Task: estimate the N12 result for Y substituting for Zr in Zr2PdNi3In2 (P-4m2) (1 in 8).
Answer: average DOS within approximately ±0.4 eV of the Fermi level 0.699 states/eV per atom

Task: estimate the optB88-vdW result for neutral interstitial Sn in Sn2SiGe2 (P1, No. 1) (30-site supercell).
Answer: average DOS within approximately ±0.4 eV of the Fermi level 0.188 states/eV per atom